Simulation summary

We ran r2SCAN+rVV10 on the V$_4$MnAl (110) surface in P4/mmm, no. 123 (film thickness 8.4 Å) and found that its surface energy is 2.74 J/m2. When the YFe$_2$Ge$_2$ (100) surface in I4/mmm, no. 139 (film thickness 7.9 Å) is calculated with PBEsol, the surface energy is 1.90 J/m2. We ran PBEsol on the Co$_4$PtNi$_2$ (11-20) surface in R3m, no. 160 (film thickness 3.8 Å) and found that its surface energy is 2.55 J/m2. We ran PBEsol on the RbKAu$_2$ (010) surface in Amm2, no. 38 (film thickness 7.0 Å) (remark: doubtful: the cells may differ in a second way, such as a distortion that only some of them made, so their differences needn't come from the stated change) and found that its surface energy is 0.36 J/m2. When the RhIn$_2$ (111) surface in Fm-3m, no. 225 (film thickness 3.6 Å) is calculated with LDA+SOC (remark: doubtful: it includes the strain energy of another functional's geometry), the surface energy is 1.05 J/m2. We ran PBEsol on the BaO$_6$Cl$_2$ (010) surface in Fdd2, no. 43 (film thickness 6.7 Å) and found that its surface energy is 0.18 J/m2. When the (101) surface of Pd4Si in P4/nbm (9.1 Å film) is calculated with PET-OMAD-S (machine-learned potential), the surface energy is 1.68 J/m2. When a (010) slab of SrCuCo₂F₈ in Cmmm (3.6 Å film) is calculated with r2SCAN+rVV10 (remark: doubtful: the run may have ended in a false, metastable or unconverged electronic or spin state), the surface energy is 0.60 J/m2.